Calculated properties

r²SCAN gives the 12 O atoms (those within 4 Å of the defect) at an O vacancy holding one H (charge +1; as H on metal; the missing O was bonded to 3 In and 1 Zn; nearest metals Zn at 1.8 Å, In at 2.1 Å, In at 2.4 Å, In at 2.5 Å and Ga at 3.6 Å) in amorphous InGaZnO4 (remark: not checked against measurements; a learned potential made the glass; without the cell's charged background, about 0.2 eV higher per unit of positive charge) an average defect-induced change in the initial-state O 1s binding energy of the same atoms of 0.20 eV.